First-principles data

Pb4SSe2Te (space group #10); r²SCAN+rVV10; theoretical min. direct gap: 0.383 eV
LiYCl4 (space group #12); HSE06+D3; theoretical min. direct gap: 5.340 eV
GaAl2P2As (space group #156), at 1 GPa; DFT (LDA); theoretical min. direct gap: 1.478 eV
RbNaMgO2 (space group #15), at 5 GPa; DFT (LDA); theoretical min. direct gap: 3.009 eV
H6O2ICl (space group #160), -3% equibiaxial strain in (0001), other strain components zero; HSE12s; theoretical min. direct gap: 5.699 eV
CsCaIrH6 (space group #216); DFT-PBEsol; theoretical min. direct gap: 2.814 eV
Mg3ZnGe2O8 (space group P-3m1), on the lattice of Mg3ZnSi2O8; DSH; theoretical min. direct gap: 7.394 eV
Hg3ZnSTe3 (space group R3m); GW (G₀W₀@HSE06); theoretical min. direct gap: 0.589 eV